Computed values

crystal; case; method; remark; vertical level above valence band of monolayer WSe2 (charge +1 to +2) [eV]; relaxation energy after the vertical transition (charge +1 to +2) [eV]; mass-weighted displacement ΔQ between the charge states (+2/+1) [amu^½ Å]
V_O near the a-Al2O3/1L-WSe2 interface; 3-coordinated site (all Al) in amorphous Al2O3, 4.3 Å away from interface 2; HSE06+D3(BJ); "one site in one model; one charge is only metastable; includes a wider rearrangement of the stack; the defect moves or rebonds away from this site; not converged with the cell's size; a lower structure may be missing; this method missed its lab check; includes rebonding"; -0.33; 3.32; 7.9